| compound | space group | case | functional | remark | result |
|---|---|---|---|---|---|
| (010)-oriented Ba$_2$SrPd surface | Immm | 12.1-Å-thick slab | GGA-PBEsol | - | work function 2.31 eV |
| gamma-TiAl | - | point defect Mg$_{Al}$, 25% Mg-doped | r²SCAN | - | D(E) averaged from about 0.4 eV below to about 0.4 eV above E$_F$ 0.895 states/eV per atom |
| Nd$_2$CN$_2$O$_2$ | P-3m1 | - | HSE12 | - | calculated energy band gap 5.29 eV |
| Zr$_5$In$_3$ | Fmmm | - | GGA-PBEsol | - | lowest optical phonon frequency at Γ (imaginary shown as negative) 63.98 cm-1 |
| Ca$_4$MgSe$_5$ | R-3m | point defect Mg$_{Ca}^{×}$ (site 2 of 2), 30-atom supercell | DD-r²SCANH | - | calculated widest band gap in the vicinity of the Fermi level 3.594 eV; calculated energy gap between occupied and unoccupied states 3.594 eV |
| Mg14NiSn | Amm2 | neutral Mg vacancy (site 1 of 7), 32-atom cell, from the pure elements | HSE | doubtful: it includes the strain energy of another functional's geometry | E$_{form}$ 0.77 eV |
| ordered Mg$_{0.625}$Zn$_{0.375}$O | P2/m | point defect Li$_{Mg}$ (site 2 of 3), site fraction 1/10 | r²SCAN+D3(BJ) | - | substitution energy 3.53 eV |
| CoPtAl$_2$ | P4/mmm | - | HSE | - | D(E) averaged from about 0.4 eV below to about 0.4 eV above E$_F$ 0.200 states/eV per atom |